Simulation summary

Q: What does r2SCAN+rVV10//rev-vdW-DF2 give for the reaction AlCl2* + CuI* → AlCl2I* + Cu* on Al/Cu-terminated η2-CuAl(001) (axes b < c < a) (remark: the same calculation in rev-vdW-DF2 missed its lab check; the saddle is only one stage's, and another may be higher; DFT didn't follow the whole path)?
A: The E$_{TS}$ − E$_{IS}$, with the reactants adsorbed separately as the initial state is 0.50 eV.

Q: What does CCSD(T)//ωB97X-D3(BJ) give for the formation of the ZrF$_3$(PH$_3$)⁺/F⁻ ion pair in electron collisions with free ZrF$_4$(PH$_3$) molecules (remark: not checked against measurements)?
A: The thermodynamic threshold energy at 0 K is 9.62 eV.

Q: What does DFT-PBEsol give for layered hexagonal AlN doped with 8.33 cat% Y, held flat (in-plane lattice fixed to that of wurtzite (0001) at -3% biaxial strain, one Al$_{44}$Y$_4$N$_{48}$ special quasirandom structure) (remark: not checked against measurements)?
A: The ΔE relative to the wurtzite film is 599.0 meV per formula unit.

Q: What does r2SCAN+rVV10 give for the reaction O-Ta(NMe2)4* + O3 → O-Ta(NMe2)3(NMeCH2-OOOH)* (oxidant's insertion; following O-H* + Ta(NMe2)5 → O-Ta(NMe2)4* + HNMe2; the grafted Ta is bonded to one O of the surface) on alpha-cristobalite SiO$_2$ (101) surface, single silanol coverage 4.9 /nm² (1.63 nm² simulation cell) (remark: an electron probably moves on adsorption; the surface has already gained unpaired spins)?
A: The ZPE contribution to the surface reaction barrier E$_a$, referenced to the adsorbed reactant is -0.02 eV and the zero-point vibrational contribution to ΔE$_{ads}$ in the pre-reaction state is 0.03 eV.

Task: estimate the rev-vdW-DF2 result for Bi_3 on clean rutile TiO$_2$(110) (most stable configuration found, no reaction with the surface) (remark: the same calculation in r2SCAN+rVV10 missed its lab check; depends on the slab's thickness).
Answer: energy gain per atom on clustering of isolated adatoms (positive if clustering is favourable) 1.26 eV, energy cost of splitting off one atom as an isolated adatom 2.11 eV and mean adsorption energy per atom relative to free atoms (positive = exothermic) 2.37 eV

Q: What does a mean-field microkinetic model on r2SCAN+rVV10//rev-vdW-DF2 (worse than guessing on published processes) give for thermal ALD of RhAl on Al/Rh-terminated RhAl(110) from [RhCl(CO)2]2, then Al(CH3)3 (doses: 10 Pa for 2 s then 100 Pa for 10 s, with 5 s purges) (remark: this model missed its lab check; growth from the precursor alone may be false; the model has no sink for the precursor's carbon, so any that stays limits growth; saturation is unsure, as dense layers rebuild the surface; self-limited growth, off the film's composition, with solid C favoured; not yet steady)?
A: The net Al atom uptake per ALD cycle at 200 °C is 0.14 atoms/nm², the net Al atom uptake per ALD cycle at 300 °C is 4.0 atoms/nm² and the net Rh atom uptake per ALD cycle at 300 °C is 9.9 atoms/nm².

Q: What does rev-vdW-DF2 give for an ordered monolayer of the phosphonic acid C6H7O3P (R-PO(OH)2 → RPO3* + H2, R = phenyl) on Au(111) (clean surface) (surface density 3.43 molecules per nm², 1 in each cell) (remark: this kind of calculation missed its lab check; such changes were mostly too negative; without the herringbone reconstruction)?
A: The work function difference (coated minus uncoated) is -0.26 eV.

Task: estimate the rev-vdW-DF2 result for outward diffusion of H at the TiN(100) surface (1.4 H atoms/nm², from its most stable site 2.15 to 4.3 Å deep to that up to 2.15 Å deep) (remark: not checked against measurements).
Answer: E$_a$ (overall, without ZPE) 0.72 eV, ZPE correction to E$_a$ 0.03 eV and ν$_0$(300 °C) 1.1e+13 s⁻¹